First-principles data

BaSbF in P21/m / r²SCAN+rVV10 / average interband ε₂ between 800 and 2500 nm 15